Computed values

fluorinated monoclinic HfO$_2$(-111) surface (18.3 F/nm²), Al atom (bonded to 3 Cl, and to F of the surface) of intact adsorbed AlCl3, areal coverage of 0.76 per square nanometer
functional: r2SCAN on r2SCAN+rVV10 geometries
remark: the surface is metastable, as it has a lower form; a bond of the surface opens
Bader charge on Al in the ground state: 2.42 e
Bader charge on Al in the core-hole state, including the charge of the hole: 2.66 e
number of electrons gained by the adsorbate on core-hole formation from Bader analysis, which overestimates the charge transfer: 0.15

wurtzite AlN (P6$_3$mc), N vacancy defect neighboring a Hf-for-Al substitution (Vac$_\text{N}$–Hf$_\text{Al}$), charge -2, atom: Al with 3 N at 1.97 to 1.98 Å, 1.8 Å from the defect
functional: r²SCAN
remark: the vacancy's electrons may be shared out unevenly
ground-state Bader charge of Al: 1.48 e
Al Bader charge variation ΔQ with respect to the perfect lattice: -0.92 e

bare, unpassivated (0001) surface of the α polymorph of Al$_2$O$_3$, surface Al atom (bonded to 3 O, and to Cl of the adsorbate; 0.3 Å above the adsorbate-free surface's top heavy atom; one of 3 alike) beside reacted WCl6 (split into Cl5OW (with O from the slab, on Al) and Cl (on Al)), areal coverage of 0.73 per square nanometer
functional: r2SCAN on r2SCAN+rVV10 geometries
remark: other products may be lower
Bader charge on Al in the ground state: 2.47 e
Bader charge on Al in the core-hole state, including the charge of the hole: 2.89 e
initial-state Al 2p3/2 CLS range over like atoms (max − min): 0.63 eV

clean (111) surface of aluminum, surface Al atom (bonded to 8 Al, and to W of the adsorbate; 0.2 Å below the adsorbate-free surface's top heavy atom) beside the adsorbed product of the step WF6 → WF5* + F*, areal coverage of 0.91 per square nanometer
functional: r2SCAN on r2SCAN+rVV10 geometries
remark: the product may have lower forms
Bader charge on Al in the ground state: 0.34 e
Bader charge on Al in the core-hole state, including the charge of the hole: -1.61 e

amorphous Ta2O5 with 4.7 OH per nm², Al atom (in CH3Al; bonded to C, and to 3 O of the surface) of the adsorbed product of the step O-H* + O-AlMe2* → (O)2AlMe* + CH4 (earlier: AlMe3 monomer binds at O-H and loses Me as CH4), coverage 0.79 per nm²
functional: r2SCAN on r2SCAN+rVV10 geometries
remark: one small patch, and a learned potential made the glass; the surface is metastable, as it has a lower form; the product may have lower forms
Bader charge on Al in the ground state: 2.41 e
Bader charge on Al in the core-hole state, including the charge of the hole: 2.73 e
number of electrons gained by the adsorbate on core-hole formation from Bader analysis, which overestimates the charge transfer: 0.38

hexagonal tantalum nitride TaN (P-62m), migration of the Al interstitial
functional: r²SCAN
Bader charge of Al in the lowest-energy configuration: 2.19 e
m_Al, lowest-energy state: 0 μ_B
relaxation volume in the lowest-energy state: 15.7 Å3
shortest Al-N distance in the lowest-energy state: 1.80 angstrom
shortest Al-Ta distance in the lowest-energy state: 2.30 angstrom

Si(100)-(2×1) with every dimer capped by one OH and one H, the OH groups aligned on one side of the row, Al atom (bonded to C and 2 Cl, and to O of the surface) of intact adsorbed AlMeCl2, areal coverage of 0.85 per square nanometer
functional: r2SCAN on r2SCAN+rVV10 geometries
remark: the surface is metastable, as it has a lower form
Bader charge on Al in the ground state: 2.37 e
Bader charge on Al in the core-hole state, including the charge of the hole: 2.55 e
number of electrons gained by the adsorbate on core-hole formation from Bader analysis, which overestimates the charge transfer: 0.16

amorphous Al2O3 between TaN(001) electrodes, Al atom (bonded to 3 O at 1.75 to 1.79 Å and 1 N at 1.76 Å; 2.4 Å into the amorphous Al2O3 from the electrode's outer plane) in a stack
functional: r²SCAN
remark: one small model of the interface; the stack has a lower, rebuilt form
Bader charge on Al in the ground state: 2.54 e
number of electrons gained by the core-ionized atom in bands within ~1 eV of E$_F$: 0.03

added Al atom in a-HfAl$_2$O$_5$, charge state q = +3, arithmetic mean over cells
functional: r²SCAN
remark: a learned potential made the glass
Bader net charge q$_B$ of Al at the initial site of the migration path: 2.58 e
total magnetic moment in the initial state of migration: 0.0 μ_B
d$_{NN}$(Al) in the initial state of migration: 1.76 angstrom
elastic strain energy of the glass network at the start of migration: 5.81 eV

bixbyite Y$_2$O$_3$, Y vacancy defect neighboring an Al-for-Y substitution (Vac$_\text{Y}$–Al$_\text{Y}$), charge -3, on the Y site with 6 O at 2.28 Å and the Y site with 6 O at 2.25 to 2.33 Å, atom: Al with 4 O at 1.77 to 1.87 Å, part of the defect
functional: r²SCAN
ground-state Bader charge of Al: 2.47 e

rhombohedral LaAlO$_3$ (R-3c), Sb-for-Al substitution (Sb$_\text{Al}$), q = 0
functional: r²SCAN
Al Bader charge (one atom, 3.8 Å from the defect center): 2.51 e